First-principles data

Q: What does r2SCAN+rVV10 give for Tl3MnAl2Te6 (C2/m)?
A: The (ρλ)_max (worst transport axis) is 55.6 ×10⁻¹⁶ Ω m² and the spin polarization P of the electric current is 32 %.

Task: estimate the r2SCAN result for VCo4Ge2 (R-3m).
Answer: (ρλ)_max (worst transport axis) 29.4 ×10⁻¹⁶ Ω m²

Q: What does r2SCAN+rVV10 give for SrPt2Bi2 (P4/nmm)?
A: The (ρλ)_max (worst transport axis) is 50.9 ×10⁻¹⁶ Ω m².

Q: What does r2SCAN give for Cu4Al (P21/m)?
A: The (ρλ)_max (worst transport axis) is 11.8 ×10⁻¹⁶ Ω m².

Q: What does r2SCAN give for NiGeSe (P21/c)?
A: The (ρλ)_max (worst transport axis) is 82.9 ×10⁻¹⁶ Ω m².

Task: estimate the r2SCAN result for ScNiAs2 (P4/nmm).
Answer: (ρλ)_max (worst transport axis) 20.7 ×10⁻¹⁶ Ω m²

Q: What does r2SCAN give for V6Au2CN (P4/mmm)?
A: The (ρλ)_max (worst transport axis) is 39.0 ×10⁻¹⁶ Ω m².

Q: What does r2SCAN give for Ag4SnSb (P4mm)?
A: The (ρλ)_max (worst transport axis) is 19.6 ×10⁻¹⁶ Ω m².

Task: estimate the r2SCAN result for PdSi2P3 (Imm2).
Answer: (ρλ)_max (worst transport axis) 530 ×10⁻¹⁶ Ω m²

Task: estimate the r2SCAN result for Ir2PdZn4 (I4/mmm).
Answer: (ρλ)_max (worst transport axis) 31.2 ×10⁻¹⁶ Ω m²

Q: What does r2SCAN give for TiPd14Ag (P4/mmm)?
A: The (ρλ)_max (worst transport axis) is 12.2 ×10⁻¹⁶ Ω m².

Task: estimate the r2SCAN result for ZrNi9Al2 (P4/mmm).
Answer: (ρλ)_max (worst transport axis) 32.2 ×10⁻¹⁶ Ω m² and spin polarization P of the electric current 8 %

Q: What does r2SCAN give for Hf3PdAl3Ge2 (P-62m)?
A: The (ρλ)_max (worst transport axis) is 37.8 ×10⁻¹⁶ Ω m².

Task: estimate the r2SCAN result for Pd9Ga2Sn (P4/mmm).
Answer: (ρλ)_max (worst transport axis) 12.1 ×10⁻¹⁶ Ω m²

Q: What does r2SCAN give for La6Ni2N (P21/c)?
A: The (ρλ)_max (worst transport axis) is 39.3 ×10⁻¹⁶ Ω m² and the spin polarization P of the electric current is -2 %.

Task: estimate the r2SCAN+U result for AgMn3O8 (C2/m).
Answer: (ρλ)_max (worst transport axis) 242 ×10⁻¹⁶ Ω m² and spin polarization P of the electric current 100 %

Task: estimate the r2SCAN result for ordered Nb3In0.25Al0.75 (Pmmm).
Answer: (ρλ)_max (worst transport axis) 12.8 ×10⁻¹⁶ Ω m²

Q: What does r2SCAN give for YZrNbN3 (P21/m)?
A: The (ρλ)_max (worst transport axis) is 54.8 ×10⁻¹⁶ Ω m².

Q: What does r2SCAN+rVV10 give for Ag5MnTe6 (C2/m)?
A: The (ρλ)_max (worst transport axis) is 18.8 ×10⁻¹⁶ Ω m² and the spin polarization P of the electric current is 43 %.

Task: estimate the r2SCAN result for Fe2RhPt2 (C2/m).
Answer: (ρλ)_max (worst transport axis) 13.4 ×10⁻¹⁶ Ω m² and spin polarization P of the electric current 48 %

Q: What does r2SCAN give for Sr2Rh5Bi4 (Fmmm)?
A: The (ρλ)_max (worst transport axis) is 45.2 ×10⁻¹⁶ Ω m².

Q: What does r2SCAN give for BaMg2Au4Al (R-3m)?
A: The (ρλ)_max (worst transport axis) is 33.0 ×10⁻¹⁶ Ω m².

Q: What does r2SCAN give for LaMg4Co (Pmma)?
A: The (ρλ)_max (worst transport axis) is 29.1 ×10⁻¹⁶ Ω m².

Q: What does r2SCAN give for Sc2ZnIn2 (Amm2)?
A: The (ρλ)_max (worst transport axis) is 19.9 ×10⁻¹⁶ Ω m² and the spin polarization P of the electric current is -17 %.